{"formula": "a-InZnO (In:Zn = 1:2)", "case": "Zn atom (bonded to 3 O; to 4 O without the defect; 3.00 Å from the defect) at an O vacancy (charge +2; the missing O was bonded to 2 In and 2 Zn; nearest metals Zn at 2.3 Å, Zn at 2.3 Å, In at 2.7 Å, In at 3.0 Å and Zn at 3.0 Å)", "xc": "LAK on r2SCAN geometries", "remark": "such values missed their lab check; a learned potential made the glass", "C_Q(⁶⁷Zn) [MHz]": 51.7}